{"formula": "4H-SiC", "sg": "P63mc", "case": "C on Si's site next to F on C's site, on the hexagonal site of Si and the quasi-cubic site of C, net spin 0 μB at charge +1 and 1 μB at charge 0", "xc": "HISS + one-dimensional multiphonon theory with HSE06 coupling", "remark": "may be a broken-symmetry spin state; the carrier changes its orbital on the way; one vibration describes it poorly; from an extrapolated curve; such values missed their lab check badly, and real capture can be far faster", "σp (direct multiphonon, 300 K, q = 0) [cm²]": 1.2e-18}
{"formula": "tungsten", "sg": "#229", "case": "ordered Si-for-W substitution (1 per 16 W sites), neutral W15Si cell of symmetry Pm-3m, in tension along [100], other stresses relaxed", "xc": "r2SCAN", "tensile stress (true) at 1% extension [GPa]": 3.82, "tensile stress (true) at 2.5% extension [GPa]": 9.08, "tensile stress (true) at 5% extension [GPa]": 16.5, "tensile stress (true) at 7.5% extension [GPa]": 21.9, "tensile stress (true) at 10% extension [GPa]": 24.7, "tensile stress (true) at 12.5% extension [GPa]": 26.3}
{"formula": "Ti impurity in a Σ5(001) twist boundary of FCC Cu", "case": "substituting for Cu, 1.56 solute atoms per nm²", "xc": "LDA + Landauer transport", "remark": "the same calculation in r2SCAN missed its lab check on pure metals' clean boundaries; what a magnetic solute adds depends strongly on the functional; the functionals differ on the solute's moment; may not be converged; its magnetic state is unsure", "change in specific resistance relative to the clean grain boundary [fΩ m²]": 0.261, "specific resistance [fΩ m²]": 0.421, "mean reflection coefficient for electrons [%]": 31.9, "Landauer conductance per unit area [×10¹⁵ S/m²]": 0.7567}
{"formula": "a-InZnO (In:Zn = 1:2)", "case": "In atom (bonded to 5 O; to 6 O without the defect; 2.49 Å from the defect) at an O vacancy (charge +2; the missing O was bonded to 2 In and 2 Zn; nearest metals Zn at 2.2 Å, In at 2.5 Å, Zn at 2.6 Å, In at 2.6 Å and Zn at 3.3 Å)", "xc": "r2SCAN", "remark": "such values missed their lab check, which had only other elements; a learned potential made the glass", "¹¹⁵In NMR quadrupolar coupling parameter C_Q [MHz]": 249, "electric field gradient asymmetry parameter": 0.36}
{"formula": "first transition state for oxidising the Ga-As bond of the cluster Ga(OH)₂(H₂O)-AsH₂ (modelling GaAs) with H₂O₂ in water", "case": "3 further explicit waters, etchant at 1 mol/L, multistep oxidation; at this point: Ga-O forms, Ga-O breaks and 3 H transfers", "xc": "ωB97M-V/SMD//B3LYP-D4", "Wiberg bond order between the central Ga and the leaving As": 0.95, "IAO charge on the central Ga atom [e]": 1.01, "IAO charge q(As) of the leaving atom [e]": -0.13, "Ga-O Wiberg bond order (forming bond)": 0.44}
{"formula": "amorphous indium gallium zinc oxide with an atomic ratio of In:Ga:Zn = 3:1:1", "case": "In atom (bonded to 6 O at 2.09 to 2.26 Å), defect-free, quenched sample 7", "xc": "r2SCAN with semicore states", "remark": "such values missed their lab check, which had only other elements; a learned potential made the glass", "¹¹⁵In NMR quadrupolar coupling parameter C_Q [MHz]": -138}
{"formula": "atomic H adsorbed on Al-terminated RuAl(100) precovered with 5.6 Cl per nm²", "case": "1.07 nm² cell", "xc": "optB88-vdW//rev-vdW-DF2", "remark": "the same calculation in rev-vdW-DF2 missed its lab check on clean surfaces; the search may have missed a lower arrangement of the layer", "formation energy referenced to gas-phase H₂ [eV]": -0.29, "adsorption energy relative to that on the clean surface (positive = destabilized) [eV]": -0.04}
{"formula": "cubic BAs", "sg": "F-43m", "case": "interstitial Mo, neutral, 1e20 defects/cm³, 300 K, relaxation-time approximation", "xc": "PBEsol (partly with r2SCAN force constants) + T-matrix and Boltzmann transport", "remark": "the same calculation in r2SCAN missed its lab check; from a small supercell, whose images affect the defect strongly; the force constants are rough", "frequency at which the cumulative κL reaches 50% of its total [THz]": 1.3, "mean free path below which phonons carry 50% of the heat [nm]": 1600}
{"formula": "zinc-blende ZnS", "sg": "F-43m", "case": "interstitial O", "xc": "r2SCAN", "remark": "the spin is unsure; a lower state may be missing", "unpaired-spin count for q = +1": 1, "unpaired-spin count for q = 0": 0.0, "unpaired-spin count for q = -2": 0.0, "on-site magnetic moment of O in the +1 charge state, integrated over the PAW sphere [μB]": 0.18}
{"formula": "sinoite (disilicon dinitride oxide)", "case": "v_{O}–Al_{Si} pair, charge -1, C1 symmetry", "xc": "r2SCAN", "interatomic distance d_Al–N from the defect Al, averaged over 3 adjacent N atoms [Å]": 1.863, "net spin magnetic moment [μB]": 0}
{"formula": "Ge(111):H (1 H per top Ge)", "case": "etch step Cl2(g) → Cl (on a further Ge) + Cl (on the site's neighbour Ge), with the surface's Ge-Ge and Ge-Ge parted, and Ge-H formed (the first reaction of Cl2 near the Ge-Ge back bond of (*Ge)3GeH), 1.25 nm² cell", "xc": "transition-state theory on r2SCAN+rVV10", "remark": "this method missed its lab check on barriers; a lower path may exist; another bond may react more easily", "log10(r/s⁻¹) for barrier crossing per vacant site from the gas at 1 Torr and 25 °C": -1.3, "log10(r/s⁻¹) for barrier crossing per vacant site from the gas at 1 Torr and 250 °C": 0.3, "log10(r/s⁻¹) for barrier crossing per vacant site from the gas at 1 Torr and 600 °C": 1.4, "common logarithm of the rate coefficient in s⁻¹ for crossing the barrier from the adsorbed state at 25 °C": 4.4, "common logarithm of the rate coefficient in s⁻¹ for crossing the barrier from the adsorbed state at 250 °C": 7.8, "common logarithm of the rate coefficient in s⁻¹ for crossing the barrier from the adsorbed state at 600 °C": 9.6}
{"formula": "amorphous indium gallium zinc oxide with an atomic ratio of In:Ga:Zn = 5:1:6", "case": "O vacancy with one H 3.5 Å away (charge 0; as H on metal; the missing O was bonded to 3 In; the metals nearest to the vacant site are In at 2.0 Å, In at 2.3 Å, In at 2.5 Å, In at 2.8 Å and Zn at 3.4 Å)", "xc": "HSE06 on r2SCAN geometries", "remark": "not checked against measurements; a learned potential made the glass; it may ionize in a larger cell; this form is never the stable one in HSE06", "standard deviation of the full EPR spectrum due to In, Ga and H hyperfine splittings [mT]": 311.4, "standard deviation of the full EPR spectrum due to In, Ga and H hyperfine splittings excluding the largest-contributing nucleus [mT]": 22.0, "effective fraction of the ~160-atom cell over which the spin is delocalised (participation ratio)": 0.046}
{"formula": "S-doped BAs (F-43m, 3.12% of As sites substituted, 1.1×10²¹ cm⁻³)", "case": "periodic array of neutral dopants, at the undoped r2SCAN lattice, no spin-orbit coupling", "xc": "TASK on r2SCAN geometries", "remark": "not checked against measurements", "height of the Fermi level above the conduction band bottom in the undoped crystal with the same free-electron density and a uniform neutralising background [eV]": 0.313}
{"formula": "amorphous Y₂O₃ network", "case": "reaction Y-O + HCl → Y-Cl + H-O of one molecule with one Y-O bond, at one 2.23 Å bond picked as typical, with the attacked Y bonded to 6 O, and the leaving O to 4 Y at angles of 104°, 110° and 115° to the bond", "xc": "PBE0-D3(BJ) on r2SCAN+rVV10 geometries", "remark": "a learned potential made the glass", "calculated supercell bandgap at the Γ point prior to insertion of the molecule [eV]": 5.96}
{"formula": "decomposition of surface-bound Al(CH₃)F to surface-bound AlF and CH₃ on aluminum-terminated Ni₂Al₃(10-11)", "xc": "RPBE//rev-vdW-DF2", "remark": "this method puts whole depositions too far uphill", "energy of reaction with all species adsorbed separately [eV]": -0.40}
{"formula": "silicon", "sg": "#227", "case": "interstitial Zn at the full screw dislocation core, Burgers vector 1/2⟨110⟩, line along ⟨110⟩, core structure: glide set, reconstructed with a double period, one defect per 15.4 Å of line", "xc": "dielectric-dependent r2SCAN hybrid on r2SCAN geometries", "remark": "the same calculation in r2SCAN missed its lab check; the clean core has a lower form, which was corrected for", "binding energy to the dislocation (positive = attractive) for a mid-gap Fermi level, charge state 0 at the core and +1 in the bulk [eV]": 1.39}
{"formula": "amorphous In-Ga oxide (In:Ga = 3:1)", "case": "O atom (neighbours Ga at 1.93 Å (which has 4 O), In at 2.20 Å (5 O), In at 2.37 Å (5 O), In at 2.42 Å (6 O); 3.18 Å from the defect) at an O vacancy (charge 0; the missing O was bonded to 2 In and 2 Ga; nearest metals Ga at 1.7 Å, In at 2.3 Å, Ga at 2.4 Å, In at 2.5 Å and Ga at 3.5 Å)", "xc": "HSE06 on r2SCAN geometries", "remark": "such values missed their lab check; a learned potential made the glass; the structure isn't a minimum in HSE06; it may ionize in a larger cell", "¹⁷O quadrupole coupling constant (C_Q) [MHz]": 2.92, "electric field gradient asymmetry parameter": 0.79}
{"formula": "ruthenium metal", "sg": "#194", "case": "free-standing (0001) nanofilm (thickness 2.99 nm), 14 atomic layers, with 7.9 H atoms/nm² adsorbed in an ordered layer on the top face, 300 K, current along [11-20]", "xc": "RPBE on rescaled r2SCAN geometries", "remark": "not checked against measurements", "G_ball/W (ΔEF = -0.2 eV) [G₀/nm]": 48.8, "G_ball/W (ΔEF = -0.1 eV) [G₀/nm]": 50.6, "G_ball/W (ΔEF = +0.1 eV) [G₀/nm]": 54.5, "G_ball/W (ΔEF = +0.2 eV) [G₀/nm]": 55.2}
{"formula": "beta-silicon nitride", "sg": "#176", "case": "Irᵢ defect, charge +1, spin 1, about S6 symmetry, nucleus: N with 3 Si at 1.76 Å and 1 Ir at 2.46 Å, 2.46 Å from the atom with the most spin, mean of 6 alike", "xc": "r2SCAN on HSE06 geometries", "remark": "in a test radical the isotropic part was over 25% off the all-electron value", "¹⁴N isotropic hyperfine coupling constant [MHz]": 10.4, "¹⁴N dipolar HFCC A_dip (A∥ = A_iso + 2A_dip) [MHz]": 2.10}
{"formula": "fluorinated α-Al2O3(0001), with 5.1 terminal F and 5.1 bridging F per nm²", "case": "etch step *AlF2 + *O + HF(g) + H2O(g) → *AlF2-F + *O-H + H2O(g) (HF splitting its H-F bond over AlF2 and O, with H2O as the proton's relay), 1.37 nm² cell", "xc": "rev-vdW-DF2//r2SCAN+rVV10", "remark": "not checked against measurements; a barrierless path may exist; a better way to the gas may need less; a higher saddle may lie on the way; no saddle was found; other bonds change too; the product isn't quite the equation's", "activation energy barrier with the start of the path taken as zero [eV]": 1.75}
{"formula": "ZrSiO4", "sg": "I41/amd", "case": "N on O's site next to N on O's site, charge -1, spin 1/2, about C1 symmetry, nucleus: Si with 3 O at 1.62 to 1.63 Å and 1 N at 1.71 Å, 1.71 Å from the atom with the most spin", "xc": "PBEsol on HSE06 geometries", "remark": "this charge is never the stable one", "Voronoi spin population of the atom [electrons]": 0.013}
{"formula": "MoH2Cp2 adsorbed on Mo(110) precovered with 1.1 (Cp) per nm²", "case": "1.75 nm² cell", "xc": "r2SCAN+rVV10//rev-vdW-DF2", "remark": "the same calculation in rev-vdW-DF2 missed its lab check on clean surfaces; an adsorbate's ring lies on the surface, and has nearly left its metal; it may split as it lands; an adsorbed state may be short-lived", "adsorption energy relative to that on the clean surface (positive = destabilized) [eV]": 0.31}
{"formula": "Zn-Hf co-doped h-BN-like GaN (16.7% Zn, 16.7% Hf of cation sites), constrained to be planar", "case": "clamped to the wurtzite phase's (0001) plane at 0% biaxial strain, one quasi-random Ga32Zn8Hf8N48 cell", "xc": "HSE06 on r2SCAN+rVV10 geometries", "remark": "not checked against measurements", "valence-band edge referenced to that of the wurtzite film, with anion-site alignment [eV]": 0.17, "CBM relative to the wurtzite film's CBM (anion-aligned) [eV]": 0.18}
{"formula": "reaction CHCHCCHO* + O* → CHCHCCO* + OH* on the Rh(100) surface", "xc": "RPBE//rev-vdW-DF2", "remark": "not checked against measurements", "energy of reaction with all species adsorbed separately [eV]": -0.17}